Computed values

Within PBE, HfZrTi2O8 [Pmm2] is found to have a computed minimum direct energy gap of 2.342 eV. Within PBEsol+D3, MgSnO2 [P4mm] (at 2 GPa) is found to have a computed minimum direct energy gap of 1.412 eV. A freestanding sheet of Cd$_2$SbI was studied in rSCAN, where its computed minimum direct energy gap equals 0.314 eV. Within HSEsol, MgLa$_2$TiO$_6$ [R$\bar{3}$, #148] is found to have a computed minimum direct energy gap of 4.985 eV. In the lab, unstrained ZnSe (F-43m) shows a band gap of 2.8 eV (bulk). cubic ZnSe ((110)-plane biaxial strain: -0.75%) was studied in rSCAN, where its computed minimum direct energy gap equals 1.854 eV. Within PBE, LaY3N4 [Cmmm] (+1% biaxial strain in the (001) plane) (remark: doubtful: the gap is so narrow that the bands may be crossed or inverted) is found to have a computed minimum direct energy gap of 0.070 eV. Within PBEsol, Pb$_2$Bi$_2$Se$_5$ [P$\bar{3}$m1, #164] ((0001)-plane biaxial strain: -2%) is found to have a computed minimum direct energy gap of 0.372 eV. BaSrHf2O6 [Amm2] was studied in vdW-DF-cx, where its computed minimum direct energy gap equals 3.850 eV.